We ran r²SCAN on hexagonal CoGeTi [P-62m] and found that its largest local moment is 1.17 Bohr magnetons, its saturation magnetization is 0.00 T, its magnitude of the spin polarisation of the Fermi-level density of states is 0.00 % and its energy gain of the FM state over the most stable alternative spin configuration is -81 meV per magnetic atom.
We ran HSE06 on hexagonal EuO16Sn12Sr3 [P-6] and found that its calculated Eg is 1.77 eV.